DFT results

Crystal & Space group & Case & Method & Average distance from the dopant site to its 4 nearest neighbors [Å] & Lattice volume change on a per-atom basis [%] \\
\hline
lanthanum yttrium lutetium oxide La$_{2}$Y$_{2}$Lu$_{2}$O$_{9}$ & #156 & substitutional Cl impurity at the O site (next to 3 La and 1 Lu), substitution level 1/27 & PBE & 2.815 & 5.843 \\